{"formula": "GdPd2Si2", "sg": "I4/mmm", "case": "uniaxial strain ε = -4.5% along [001]", "xc": "DFT-PBEsol", "strain averaged over the two transverse directions [%]": 2.110}